Nb3 Ti1 (space group #225)
functional: GGA-PBE
atomic volume: 18 Å3/atom

antiperovskite La$_{3}$AlC
functional: GGA-PBE
atomic volume: 28 Å3/atom

Cl4 Mn1 Na1 (space group #14)
functional: r2SCAN+U
current spin polarization along the optimal direction: 0.0 %
maximum altermagnetic splitting ΔE$_{max}$: 0.00 eV
average altermagnetic (AM) splitting of opposite-spin bands: 0.000 eV
altermagnetic (AM) stabilisation energy ΔE = min(E$_{non}$-AM) − min(E$_{AM}$): -32.2 meV per magnetic atom

LiCaAlF6 (space group R3)
functional: DD-r2SCANH
computed band gap: 13.9 eV
experiment: LiCaAlF6 (P-31c): optical gap = 10.7 eV (optical absorption edge)

Cr1 Cs1 O6 Sr1 U1 (space group #216)
functional: HSE
formation energy from the elements: -2.7 eV/atom

Bi1 Pt2 (space group #227)
functional: r²SCAN
ρ: 17.23 g/cm3
decomposition energy ΔE$_{d}$ (compound minus competing phases): 191 meV/atom
atomisation energy per atom: 4.54 eV/atom
electronic DOS g(E$_{F}$): 1.00 per eV per atom

Na1 O3 Rh1 (space group #62)
functional: r²SCAN
ρ: 5.46 g/cm3
decomposition energy ΔE$_{d}$ (compound minus competing phases): 98 meV/atom
atomisation energy per atom: 4.04 eV/atom
electronic DOS g(E$_{F}$): 0.45 per eV per atom

Na2CuGaF7 (space group Imma)
functional: r²SCAN
magnetization M: 0.0 Bohr magnetons per atom

Ge4 Mn4 Th1 Y2 (space group #139)
functional: r²SCAN
maximum magnetic moment on an individual atom: 3.65 μ_B
J$_{s}$: 0.00 T
abs(P(E$_{F}$)): 0.0 %
energy advantage of parallel spin alignment over the best alternative arrangement: -100.8 meV per magnetic atom

Ba1 Cu2 Se4 Th1 (space group #12)
functional: r2SCAN+rVV10
magnetization M: 0.0 Bohr magnetons per atom

B3 Lu1 O6 (space group #72)
functional: r²SCAN
formation energy from the elements: -2.9 eV/atom

Al1 Sn2 Zr5 (space group #140)
functional: r²SCAN
remark: the magnetic order is undecided
magnetization M: 0.1 Bohr magnetons per atom